| Formula | System | Theory | Remark | Intensity-weighted average harmonic wavenumber [cm-1] | Harmonic wavenumber ν̃ of the deuterated analogue (D instead of H) [cm-1] |
|---|---|---|---|---|---|
| amorphous SiO2 with 4.1 Si-CH3 per nm² | band of the umbrella of CH3 bonded to Si (6 modes per cell), cell area 1.5 nm² | r2SCAN+rVV10 | such values missed their lab check in r2SCAN+rVV10; one small patch, and a learned potential made the glass | 1276 | 1019 |